According to DFT-r2SCAN, BaV2SiO8 in P-3 has a highest longitudinal-optic (LO) polar mode frequency of 1008 1/cm.
At the DFT-r2SCAN level, SrAg2S2 in I4_1/amd shows a highest longitudinal-optic (LO) polar mode frequency of 362 1/cm.